- C atom in an interstitial position near the boundary between nitrided SiO2 and 4H-SiC polar faces, 1.2 Å into the amorphous SiO2 from interface 1, the Si face, (0001), of 4H-SiC against nitrided SiO2, bonded to 1 C + 1 H at charge +2, bonded to 1 C + 1 H + 2 Si at charge -2: r²SCAN (remark: one site in one model; shallow levels aren't counted; the defect moves or rebonds away from this site) favoured charge state with the Fermi energy at the 4H-SiC VBM 2 e, defect charge state with the Fermi level at the conduction band edge of 4H-SiC 0.00 e
- a Si dangling bond (backed by three C) with P in place of the Si near the interface of Al2O3 on 4H-SiC(0001), 0.9 Å into the 4H-SiC from interface 1, the Si face, (0001), of 4H-SiC against Al2O3: TASK (remark: one site in one model; shallow levels aren't counted) favoured charge state with the Fermi energy at the 4H-SiC VBM 1 e, defect charge state with the Fermi level at the conduction band edge of 4H-SiC 0.00 e